Within BEEF-vdW, tetragonal strontium vanadium oxide Sr₃V₂O₆ (I4/mmm) is found to have a magnetic moment per atom of 0.33 Bohr magnetons per atom.

PtMnS4 (P2/m) was studied in r2SCAN+rVV10 (remark: not the ground state), where its magnetic moment per atom equals 0.50 Bohr magnetons per atom.

monoclinic vanadium sulfide VS (Cm) (at the lattice parameters of NbS) was studied in r2SCAN+rVV10, where its magnetic moment per atom equals 0.96 Bohr magnetons per atom.

Within LDA, monoclinic intermetallic ScFePt₂ (C2/m) is found to have a magnetic moment per atom of 0.69 Bohr magnetons per atom.

Mn2FePb (P4/mmm) was studied in HSE06, where its magnetic moment per atom equals 2.89 Bohr magnetons per atom.

VTe2 (P-3m1) was studied in HSE06, where its magnetic moment per atom equals 0.52 Bohr magnetons per atom.

Within PBEsol+SOC, rhombohedral intermetallic ZrTaFeAl₃ (R3m) is found to have a magnetic moment per atom of 0.33 Bohr magnetons per atom.

tetragonal Fr₂MnI₂Cl₄ (I4/mmm) (under biaxial strain of -0.5% in the (001) plane) was studied in HSEsol, where its magnetic moment per atom equals 0.33 Bohr magnetons per atom.

orthorhombic intermetallic CoPdAgIn (Pmmm) (at the lattice parameters of PtPdAgIn) was studied in optB88-vdW, where its magnetic moment per atom equals 0.30 Bohr magnetons per atom.

Within r2SCAN, tetragonal intermetallic FePtNi (I4mm) (under biaxial strain of +0.8% in the (110) plane) is found to have a magnetic moment per atom of 1.40 Bohr magnetons per atom.

Within PBEsol, cubic intermetallic VRuFe₄ (F-43m) (remark: doubtful) is found to have a magnetic moment per atom of 0.78 Bohr magnetons per atom.

tetragonal barium cobalt nickel phosphide BaCoNiP₂ (I-4m2) was studied in vdW-DF2, where its magnetic moment per atom equals 0.16 Bohr magnetons per atom.